First-principles data

2H-AlN, Al-site Ru (Ru_Al), charge -2, 3 unpaired electrons, no free-carrier scattering, averaged over directions; HSE06 (partly with r2SCAN force constants) + T-matrix and Boltzmann transport (remark: the same calculation in r2SCAN missed its lab check on dopants that give free carriers; the defect's scattering is probably a little low; leaves out scattering by the defect's spin or reorientation); k_L (300 K, defect conc. 1e17 cm⁻³) 337 W/m-K; lattice component of the thermal conductivity at room temperature with 1 × 10¹⁸ defects per cm³ 321 W/m-K; lattice thermal conductivity at room temperature for a defect concentration of 1 × 10¹⁹ cm⁻³ 251 W/m-K; κ_latt(300 K) at a defect concentration of 1×10²⁰ cm⁻³ 110 W/m-K; κ_L at room temperature with 1 × 10²¹ defects/cm³ 31.8 W/m-K